First-principles data

| Crystal | System | Theory | Remark | Dopant–vacancy pair binding energy, adjacent Ti vacancy, positive if attractive [eV] | ΔE_a vs Ti self-diffusion, vacancy hop (barrier difference − binding) [eV] |
|---|---|---|---|---|---|
| Be on Ti's site in amorphous Ti38B25N37 | mean over sites | r2SCAN meta-GGA | not checked against measurements; a learned potential made the glass; some hops differ from the host atom's; only 2 sites gave a value; sites were chosen for an easy hop of the host's atom | 0.11 | -0.78 |